| compound | space group | case | method | remark | A_iso(¹⁷⁷Hf) [MHz] | dipolar ¹⁷⁷Hf hyperfine coupling constant T (A∥ = a_iso + 2T) [MHz] |
|---|---|---|---|---|---|---|
| monoclinic HfO2 | P21/c | Sc on Hf's site next to W on Hf's site, charge -1, spin 1, about C1 symmetry, nucleus: Hf with 7 O at 2.04 to 2.25 Å, 3.42 Å from the atom with the most spin | DFT-HSE06 | hardly checked against measurements for such a metal; the isotropic part lacks core polarization | 8.17 | 0.26 |